First-principles data

When GeIr₂O₅ in No. 6 is calculated with r²SCAN, the V/N is 10.7 A^3/atom.